Computed values

When Ag2Ge4As5P in P1 is calculated with DFT (PBEsol), the formation energy per atom is 0.1 eV per atom. We ran DFT (r2SCAN) on SrAuP in Immm, orthorhombic and found that its formation energy per atom is -1.0 eV per atom. We ran mBEEF on a (110)-cut slab of lanthanum dititanate (slab thickness of about 12 Å, indexed in the ordered cell, O atoms nearest the surface replaced with Se) and found that its EA is 3.6 eV. We ran SOGGA on a neutral cobalt antisite on the actinium site in Ac2CoSnO6 in C2/m, monoclinic (relative to the pure elements, supercell of 30 atoms) (remark: not the ground state; doubtful: it includes the strain energy of another functional's geometry) and found that its formation energy is 7.8 eV. When the (0 1 0) face of Ir2Ni in Immm, orthorhombic (film 12.9 angstroms in thickness) is calculated with optB88-vdW (remark: doubtful: it includes the strain energy of another functional's geometry), the surface energy γ is 3.1 J/m^2. As measured, Bi (R-3m) has a work function of 4.25 eV (photoelectric). When the (0001) face of bismuth in P63/mmc, hexagonal (film 10.4 angstroms in thickness) is calculated with PBEsol+D3(BJ), the vacuum work function is 3.8 eV. We ran hybrid DFT (HSE06) on a neutral indium vacancy (4-fold site) in Ba2AgIn3Sn4 in P-4m2, tetragonal (relative to the pure elements, supercell of 30 atoms) (remark: doubtful: it includes the strain energy of another functional's geometry) and found that its formation energy is 0.1 eV. When a neutral Ir vacancy in Ru3Ir2Cu2Al3 in P-1 (30-atom cell, from the pure elements) is calculated with hybrid DFT (HSE06) (remark: doubtful: it includes the strain energy of another functional's geometry), the formation energy is 1.7 eV. We ran rMS-RPBEl on TaRhCuNi3 in R3m, rhombohedral and found that its volume per atom is 12 Å³/atom. We ran HSEsol on a gallium dopant on a germanium site in BaAg2Ge2 in I4/mmm, tetragonal (10% Ga substitution) and found that its N(E) within ~0.4 eV of E_F is 0.311 states/eV per atom. When the (11-20) face of CoNi3Cu2 in P3m1, trigonal (film 7.4 angstroms in thickness) is calculated with PET-OMat-S (machine-learned potential), the surface energy γ is 2.2 J/m^2. We ran vdW-DF3-opt1 on Hf3Zr3C2N4 in P3m1 and found that its N(E) within ~0.4 eV of E_F is 0.269 states/eV per atom. When a neutral Li-on-W antisite in FrLiWO4 in I-4 (28-atom cell, from the pure elements) is calculated with LAK (remark: doubtful: it includes the strain energy of another functional's geometry), the formation energy is 13.9 eV. When a gold dopant on a mercury site (site 3 of 3) in MgCd3Hg3S7 in Cm, monoclinic (16.7% Au substitution) is calculated with BEEF-vdW, the theoretical max. energy gap near E_F is 0.587 eV and the theoretical HOMO-LUMO gap is 0.000 eV. When the (1 1 0) face of ScAg8Zn2 in C2/m, monoclinic (film 7.9 angstroms in thickness) is calculated with DFT (r2SCAN), the vacuum work function is 4.3 eV. When L12 PtNi3 is calculated with OFR2, the N(E) within ~0.4 eV of E_F is 1.377 states/eV per atom and the maximum spin magnetic moment on a single atom is 0.735 μ_B. When copper aluminium diselenide in R3m, rhombohedral is calculated with r²SCAN+rVV10, the N(E) within ~0.2 eV of E_F is 0.057 states/eV per atom. When the (101) surface of Zr4GeSi in P4/mcc (6.2 Å film) is calculated with r²SCAN+SOC, the N(E) within ~0.2 eV of E_F is 0.877 states/eV per atom. We ran DFT (LDA) on ordered GaP0.75Sb0.25 in I-42m, tetragonal (remark: doubtful: it includes the strain energy of another functional's geometry) and found that its formation energy per atom is -0.3 eV per atom. We ran DFT (PBEsol) on a neutral tantalum vacancy (next to 3 C and 3 N) in Ta4WC2N3 in Cm, monoclinic (periodic cell with 30 atoms) and found that its N(E) within ~0.4 eV of E_F is 0.310 states/eV per atom. We ran r²SCAN+D3(BJ)-ATM+SOC on the (1 1 0) face of Mg2HfZn3 in P4/mmm, tetragonal (film 8.9 angstroms in thickness) (remark: doubtful: it includes the strain energy of another functional's geometry) and found that its surface energy γ is 1.3 J/m^2. When a neutral Ba vacancy in Ba2Sr8Mg in P4/mmm (33-atom cell) is calculated with DFT (r2SCAN), the mean outward displacement of first-shell atoms from the defect site is -0.040 angstrom and the maximum change in position of a host atom is 0.146 angstrom. When the (0 0 1) face of MgAgF4 in P21/c, monoclinic (film 13.5 angstroms in thickness) is calculated with HSE12, the N(E) within ~0.2 eV of E_F is 0.222 states/eV per atom. We ran optB88-vdW on Sc4PdZnAl2 in R-3m and found that its N(E) within ~0.4 eV of E_F is 0.715 states/eV per atom. We ran DFT (r2SCAN) on a chromium dopant on a ruthenium site in LaRuSbO6 in P312, trigonal (1 in every 6 substituted) and found that its total spin moment m_s of the cell is 14 μ_B and its maximum spin magnetic moment on a single atom is 2.570 μ_B. We ran DFT (r2SCAN) on ordered In0.5Ga1.5NAs in P3m1, trigonal and found that its volume per atom is 18 Å³/atom. When the (11-20) face of Ir3Ni in P-6m2, hexagonal (film 8.1 angstroms in thickness) is calculated with DFT (PBEsol), the vacuum work function is 5.0 eV. We ran MACE-MPA-0 (machine-learned potential) on Ta2Nb5 in I4/mmm, tetragonal (remark: without LO-TO splitting) and found that its highest optical phonon frequency at Γ is 207 cm⁻¹. We ran WC on the (10-10) surface of TiNb2Zn6 in P6/mmm (18.9 Å film) and found that its N(E) within ~0.2 eV of E_F is 0.729 states/eV per atom. We ran DFT (r2SCAN) on NiPtAl2O8 in Pmmm, orthorhombic and found that its average bond length from Ni to its 6 closest atoms is 1.864 angstrom. When the (010) surface of Ca3Ga2Ge2 in Immm (6.7 Å film) is calculated with DFT (PBEsol), the theoretical band gap is 0.0 eV. When Hf3Ir3Co3AlIn2 in Imm2, orthorhombic is calculated with DFT (PBEsol), the ΔE_mix vs. F-43m HfIrCoAl and F-43m HfIrCoIn is -1.477 meV atom⁻¹, the Poisson's ratio (Voigt–Reuss–Hill average) is 0.329, the longitudinal wave velocity of the polycrystalline aggregate is 4.627 km s⁻¹, the transverse elastic wave velocity in the polycrystal is 2.336 km s⁻¹ and the elastic Debye temperature θ_D is 313.4 K.